CHCH2CH2C(a) → CCH2CH2C(a) + H(a) on the Ir(211) facet by harmonic transition-state theory on r2SCAN+rVV10//rev-vdW-DF2 (remark: the same calculation in rev-vdW-DF2 missed its lab check on barriers) -> log10 of the forward rate constant in s⁻¹ (200 °C) 11.5, log10 of the forward rate constant in s⁻¹ (300 °C) 11.8, log10 of the forward rate constant in s⁻¹ (400 °C) 12.0, log10 of the backward rate constant in s⁻¹ (300 °C, per site at unit coverages) 5.2